Simulation summary

Calculations on the etch step *GaCl + *N + HF(g) + H2O(g) → *GaCl-F + *N-H + H2O(g), where F is shared with Ga and Ga (HF splitting its H-F bond over GaCl and N, with H2O as the proton's relay) on GaN(0001), with three Cl for every four top Ga atoms (at a site where one N atom starts bonded to Ga at 1.93, Ga at 1.94, Ga at 1.95, Ga at 1.98 Å, 1.05 nm² cell) with ωB97M-V//r2SCAN+rVV10 (remark: not checked against measurements; other bonds change too; the polar slab has an unscreened field; the product isn't quite the equation's) yield a reaction energy (from the separated reactants to the separated products) of 0.64 eV, a reaction energy (from the separated reactants to the adsorbed products, before desorption) of -0.31 eV and a desorption energy of the gaseous product of 0.95 eV.
With r2SCAN+rVV10//rev-vdW-DF2, we obtain for MoNBr_ads + H_ads → MoN_ads + HBr_ads on Mo2N(001) (β phase, Mo/N-terminated) (remark: this method puts whole depositions too far uphill) a reaction energy (each species adsorbed separately) of 2.86 eV.
With r2SCAN+rVV10//rev-vdW-DF2, we obtain for the reaction of adsorbed SiH4 with adsorbed bromine to form adsorbed SiH3 and adsorbed HBr on Mo/Si-terminated tetragonal MoSi2(110) (remark: not checked against measurements) a reaction energy (each species adsorbed separately) of 1.40 eV.
Calculations on the elementary step CH3CH2OH* → CH3CHOH* + H* on CH2CHCH2-covered Ru(0001) with 2.9 preadsorbed CH2CHCH2 per nm² (surface cell area 1.02 nm²) with optB88-vdW//rev-vdW-DF2 (remark: not checked against measurements) yield a reaction energy (each species adsorbed separately) of -0.04 eV.
Calculations on the reaction O-SiH2(NEt2)* + OH → O-SiH2(NEtCHMe)* + H2O (hydrogen abstraction by a radical; following O-H* + SiH2(NEt2)2 → O-SiH2(NEt2)* + HNEt2; the grafted Si is bonded to one O of the surface) on α-cristobalite SiO2(101) with 4.9 single silanols per nm² (1.63 nm² cell) with RPBE//r2SCAN+rVV10 (remark: not checked against measurements) yield a reaction energy (from the separated reactants to the separated products) of -1.21 eV, a reaction energy (from the separated reactants to the adsorbed products, before desorption) of -1.27 eV and a desorption energy of the gaseous product of 0.06 eV.
With rev-vdW-DF2, we obtain for the reaction Si3H8* → SiH3SiH2* + SiH3* on Si-terminated CoSi2(111) precovered with 6.3 CH2CHCH2 per nm² (1.12 nm² cell) (remark: not checked against measurements; the surface itself rearranges; the layer rearranges into a higher form than its reference, and a lower one may exist; the search may have missed a lower arrangement of the layer) a reaction energy (each species adsorbed separately) of 1.39 eV.
Calculations on Si3H8* → SiH3SiH2SiH2* + H* on NiSi(111) (Ni/Si-terminated) with 0.6 nm⁻² of preadsorbed 1,4-diisopropyl-1,4-diazabutadiene (1.54 nm² cell, iPr-dad: 1,4-diisopropyl-1,4-diazabutadiene) with r2SCAN+rVV10//rev-vdW-DF2 (remark: not checked against measurements; an adsorbed state may be short-lived) yield a reaction energy (each species adsorbed separately) of -1.57 eV.
With r2SCAN+rVV10//rev-vdW-DF2, we obtain for the reaction chd* → cyclo[CH2CHCHCHCHCH]* + H* on Al/Ru-terminated RuAl(110) (chd: 1,3-cyclohexadiene) (remark: not checked against measurements; the slab's lower magnetic state isn't used) a reaction energy (each species adsorbed separately) of -0.67 eV.